bare TiN(100) against amorphous SiO2 terminated by 4.1 OH per nm², initial uptake of bis(tert-butylimido)bis(dimethylamido)molybdenum after the inhibitor bis(dimethylamino)dimethylsilane (100 Pa; a layer with a one-molecule gap in each cell wherever it stays), precursor pressure at the surface 10 Pa | transition-state theory on rev-vdW-DF2//r2SCAN+rVV10 (no better than guessing on published processes) (remark: this method missed its lab check on sticking probabilities; first steps on ideal surfaces, not a film's selectivity; one patch of a glass that a learned potential made; the slab has a lower form; this approach missed its lab check on selectivity; uptake on SiO2 is rough; uptake on TiN(100) may be too high) | lg of the uptake rate on TiN(100) relative to that on SiO2, at 150 °C 9.0 | lg of the uptake rate on TiN(100) relative to that on SiO2, at 250 °C 9.6